compound & method & remark & ΔE of reaction with adsorbates at infinite separation [eV] \\
\hline
reaction Ta((CH3)3CN)(HN(CH3)2)(NH)* → Ta((CH3)3CN)(NH)* + HN(CH3)2* on N-terminated ε-TaN(10-11) & rev-vdW-DF2 & this method puts whole depositions too far uphill & 0.07 \\